compound & system & functional & remark & quadrupole interaction constant C_Q of the ⁷¹Ga nucleus [MHz] & quadrupolar asymmetry parameter η$_Q$ \\
\hline
amorphous InGaZnO4 of low density (4.75 g/cm³) & Ga atom (bonded to 4 O; 3.26 Å from the defect) at interstitial H (charge +1; as a hydroxyl; nearest metals Zn at 2.4 Å, In at 2.5 Å, Zn at 2.6 Å, Ga at 3.3 Å and Ga at 3.7 Å) & r2SCAN & such values missed their lab check; a learned potential made the glass & 21.7 & 0.53 \\